First-principles data

formula & space group & case & method & electron effective mass [electron masses] \\
\hline
C4SeS5 & Pc & at 2 GPa & r2SCAN+D3(BJ)-ATM+SOC & 0.81 \\